## Mn2CoZn (space group P4mm)
PET-OMat-S (machine-learned potential) results
volume: 12.3 Å³ per atom